Simulation summary

formula	system	functional	remark	vacuum level at the polarization's positive face minus that at its negative face [eV]	change in ionisation energy from the bare film (from the bulk band edge, mean of both faces) [eV]
free-standing Hf₀.₅Zr₀.₅O₂ slab (parent phase: polar orthorhombic Pca21, orientation: (100), cation layers: 6)	polar axis c, Hf and Zr in alternate planes, with 1 HCl taken up on each face per 26 Å² cell	r2SCAN+rVV10	not checked against measurements; sensitive to the arrangement of H	-0.22	0.57